Calculated properties

Compound & Case & Method & Remark & Result \\
\hline
bare TiN(100) surface & reaction [C2H3O2]* + MoF6 → F* + [C2H3O2]MoF5* at a full inhibitor layer of acetic acid (bound by AcOH → C2H3O2* + ½ H2; 5.6 per nm²), less one molecule per cell,, 1.78 nm² slab cell, gas phase at 10 Pa & transition-state theory on rev-vdW-DF2//r2SCAN+rVV10 & not checked against measurements; other bonds change too; the product can fall back, so it assumes a further step that takes 1 s; with estimated vibrations & log10 of the net rate per site in s⁻¹, ignoring competing reactions (250 °C) -16.0; log10 of the net rate per site in s⁻¹, ignoring competing reactions (400 °C) -12.4; log10 of the net rate per site in s⁻¹, ignoring competing reactions (550 °C) -10.2 \\
Ru(0001) (clean surface) & reaction MoO2Br2 → MoO2Br* + Br*, 1.01 nm² slab cell, gas phase at 10 Pa & transition-state theory on r2SCAN+rVV10 & this method missed its lab check on sticking probabilities; an upper limit; no saddle was found; the adsorbed molecule has a nearly broken bond & log10 of the net rate per site in s⁻¹, ignoring competing reactions (150 °C) 4.2; log10 of the net rate per site in s⁻¹, ignoring competing reactions (250 °C) 4.1; log10 of the net rate per site in s⁻¹, ignoring competing reactions (350 °C) 4.1; log10 of the net rate per site in s⁻¹, ignoring competing reactions (450 °C) 4.1 \\
non-crystalline SiO$_{2}$ with 4.1 surface OH groups per square nanometer & reaction Ru(C6H6)(chd) → Ru(C6H6)* + chd (Ru(C6H6)(chd) = (benzene)(1,3-cyclohexadiene)ruthenium) at a full inhibitor layer of bis(dimethylamino)dimethylsilane (bound by SiMe2(NMe2)2 + H* → SiC4H12N* + C2H7N; 2.1 per nm²), 1.45 nm² slab cell, gas phase at 10 Pa & transition-state theory on optB88-vdW//r2SCAN+rVV10 & not checked against measurements; from a constrained structure, not a true saddle; includes a rearrangement of the surface; one patch of a glass that a learned potential made; the constraint may raise the top; the products lie above the transition state; the slab has a lower form; with estimated vibrations & log10 of the net rate per site in s⁻¹, ignoring competing reactions (150 °C) -34.7; log10 of the net rate per site in s⁻¹, ignoring competing reactions (250 °C) -27.3; log10 of the net rate per site in s⁻¹, ignoring competing reactions (350 °C) -22.3 \\
β-Si3N4(0001) with 6.0 OH and 6.0 NH per nm² & reaction O-H* + MoO2Cl2 → O-MoO2Cl* + HCl at a full inhibitor layer of (dimethylamino)trimethylsilane (bound by SiMe3(NMe2) + H* → SiC3H9* + C2H7N; 2.0 per nm²), 1.50 nm² cell, gas at 10 Pa & transition-state theory on rev-vdW-DF2//r2SCAN+rVV10 & not checked against measurements; from a constrained structure, not a true saddle; the slab has a lower form; with estimated vibrations & log10 of the net rate per site in s⁻¹, ignoring competing reactions (250 °C) -10.0; log10 of the net rate per site in s⁻¹, ignoring competing reactions (400 °C) -7.9; log10 of the net rate per site in s⁻¹, ignoring competing reactions (550 °C) -6.4 \\
W(110) (clean surface) & reaction Hf(NMe2)4 → Hf(NMe2)3* + NMe2* (Hf(NMe2)4 = tetrakis(dimethylamido)hafnium) at a full inhibitor layer of N,N-dimethylaniline (bound by PhNMe2 → C8H10N* + ½ H2; 2.0 per nm²), 1.48 nm² slab cell, gas phase at 10 Pa & transition-state theory on optB88-vdW//r2SCAN+rVV10 & not checked against measurements; from a constrained structure, not a true saddle; the final products' energy is unknown; with estimated vibrations & log10 of the net rate per site in s⁻¹, ignoring competing reactions (150 °C) -31.3; log10 of the net rate per site in s⁻¹, ignoring competing reactions (250 °C) -26.7; log10 of the net rate per site in s⁻¹, ignoring competing reactions (350 °C) -23.5 \\
Mo(110) (clean surface) & reaction Hf(NMe2)4 → Hf(NMe2)3* + NMe2* (Hf(NMe2)4 = tetrakis(dimethylamido)hafnium) at a full inhibitor layer of aniline (bound by aniline → C6H6N* + ½ H2; 2.6 per nm²), 1.54 nm² slab cell, gas phase at 10 Pa & transition-state theory on rev-vdW-DF2//r2SCAN+rVV10 & not checked against measurements; from a constrained structure, not a true saddle; the final products' energy is unknown; with estimated vibrations & log10 of the net rate per site in s⁻¹, ignoring competing reactions (150 °C) -36.5; log10 of the net rate per site in s⁻¹, ignoring competing reactions (250 °C) -30.8; log10 of the net rate per site in s⁻¹, ignoring competing reactions (350 °C) -26.8 \\
bare amorphous Al$_{2}$O$_{3}$ surface & reaction Hf(MeCp)2Me(OMe) → Hf(MeCp)2(OMe)* + Me* (Hf(MeCp)2Me(OMe) = methoxo(methyl)bis(methylcyclopentadienyl)hafnium), 1.11 nm² slab cell, gas phase at 10 Pa & transition-state theory on r2SCAN+rVV10 & this method missed its lab check on sticking probabilities; no saddle was found; one patch of a glass that a learned potential made; the adsorbed molecule has a nearly broken bond; the product can fall back, so it assumes a further step that takes 1 s & log10 of the net rate per site in s⁻¹, ignoring competing reactions (150 °C) 4.1; log10 of the net rate per site in s⁻¹, ignoring competing reactions (250 °C) 4.1; log10 of the net rate per site in s⁻¹, ignoring competing reactions (350 °C) 4.0; log10 of the net rate per site in s⁻¹, ignoring competing reactions (450 °C) 2.6 \\
non-crystalline HfO$_{2}$ with 6.7 surface OH groups per square nanometer & reaction O-H* + SiMe3(NHSiMe3) → O-SiMe3* + SiMe3(NH2) (SiMe3(NHSiMe3) = hexamethyldisilazane), 1.19 nm² slab cell, gas phase at 10 Pa & transition-state theory on rev-vdW-DF2//r2SCAN+rVV10 & this method missed its lab check on sticking probabilities; a lower path may exist; one patch of a glass that a learned potential made & log10 of the net rate per site in s⁻¹, ignoring competing reactions (150 °C) -4.9; log10 of the net rate per site in s⁻¹, ignoring competing reactions (250 °C) -4.6; log10 of the net rate per site in s⁻¹, ignoring competing reactions (350 °C) -4.4; log10 of the net rate per site in s⁻¹, ignoring competing reactions (450 °C) -4.3 \\
Cu(111) (clean surface) & reaction RuCp2 → C10H9Ru* + H* (by C-H scission; RuCp2 = bis(cyclopentadienyl)ruthenium), 0.88 nm² slab cell, gas phase at 10 Pa & transition-state theory on rev-vdW-DF2//r2SCAN+rVV10 & this method missed its lab check on sticking probabilities; assumes that the H is carried off & log10 of the net rate per site in s⁻¹, ignoring competing reactions (150 °C) -4.4; log10 of the net rate per site in s⁻¹, ignoring competing reactions (250 °C) -3.5; log10 of the net rate per site in s⁻¹, ignoring competing reactions (350 °C) -2.8; log10 of the net rate per site in s⁻¹, ignoring competing reactions (450 °C) -2.4 \\